First-principles data

Within DFT-LDA, Ga2GeTe in R3m is found to have a density of states within about 0.2 eV of the Fermi level of 0.075 states/eV per atom.